First-principles data

r2SCANh gives rhombohedral HgCd4STe4 in #160 (-0.8% isotropic strain within the (0001) plane) a computed Eg of 0.75 eV.
optB88-vdW predicts that cubic ZnNi2Sb in #225 has a B0 of 124 GPa.
PBEsol gives tetragonal La2FeAlO6 in #87 (+3% isotropic strain within the (001) plane) (remark: not the ground state; doubtful: two programs disagree under PBEsol) a maximum local spin moment of 3.840 Bohr magnetons and an elastic strain energy of 17.66 meV atom⁻¹.
LDA gives orthorhombic Nb2Au3 in #69 an electronic density of states near the Fermi level (within about 0.4 eV) of 0.747 states/eV per atom.
r2SCAN predicts that trigonal In2AlNSb2 in #156 (at 4 GPa) has a unit-cell parameter a of 4.066 angstrom, a c-axis length of 10.22 angstrom, a density ρ of 5.833 g/cm^3, an average nearest-neighbour interatomic distance of 2.345 angstrom, a distance from nitrogen to the closest atom in its first coordination shell of 1.846 angstrom and a d_max from N to its first coordination shell of 1.846 angstrom.
r2SCAN gives rhombohedral Na2Li2CaP2 in #166 (uniaxially strained by -2.4% along [1-100]) (remark: without LO-TO splitting) a highest Γ-point phonon frequency of 439 1/cm.
PBEsol gives hexagonal HfTiNS in #186 a lowest zone-center optical phonon frequency (negative if imaginary) of 88.76 1/cm, a basal-plane resistivity due to electron-phonon scattering at 300 K of 17.84 μΩ·cm, a ρph(300 K) along c of 31.23 μΩ·cm, a dimensionless electron–phonon coupling λel-ph of 0.457 and a mean free path of electrons at 300 K of 5.763 nm.
PBEsol+DMFT predicts that orthorhombic VPt2 in #63 has a maximum long-time d-shell magnetic moment in the paramagnetic phase of 0.422 Bohr magnetons, a largest unscreened (instantaneous) d-shell local moment of 1.925 Bohr magnetons and a quasiparticle mass enhancement factor m*/mb of 1.308.
SCAN0 predicts that monoclinic Sn3Zn3Te5Se in #8 has a computed Eg of 1.22 eV.
r2SCAN predicts that tetragonal InBN2 in #115 has a highest Γ-point phonon frequency of the simulation cell of 892.8 1/cm.
r2SCAN predicts that tetragonal Sc4Nb4Sn3Ge in #107 has a lowest zone-center optical phonon frequency (negative if imaginary) of 83.27 1/cm.
PBEsol gives InSbTe2 in C2/m a V/N of 30.7 Å^3/atom.
PBEsol gives orthorhombic Ti3MoIr2 in #65 a V/N of 14.7 Å^3/atom.
vdW-DF2 gives tetragonal GeSi4C4Sn in #82 (uniaxially strained by +1.5% along [001]) a computed direct gap Eg,dir of 1.514 eV.
PBEsol+SOC predicts that YNi2Al in P63/mmc has an electronic density of states near the Fermi level (within about 0.2 eV) of 0.569 states/eV per atom.
LDA gives BaAgN2 in P4/mmm (on the lattice of BaAgO2) an electronic density of states near the Fermi level (within about 0.2 eV) of 1.218 states/eV per atom and a mean magnitude of the group velocity on the Fermi surface of 3.078 10⁵ m/s.